Calculated properties

Calculations on a two-dimensional (2D) nanosheet of monoclinic ordered MoSe$_{0.5}$S$_{1.5}$ (Cm) (2-layer) with PET-OMAD-S+D3(BJ) (machine-learned potential) yield a cleavage energy of 0.88 J/m². Calculations on a two-dimensional (2D) nanosheet of 1T-TiSe$_{2}$ (1-layer) with rev-vdW-DF2 yield a cleavage energy of 0.38 J/m².